Within HSE06, InN (indium nitride) [F-43m] is found to have a theoretical largest gap near EF of 0.532 eV and a theoretical energy of the lowest unoccupied state relative to the highest occupied state of 0.532 eV. Experiment gives it a band gap of 0.61 eV (zincblende, direct).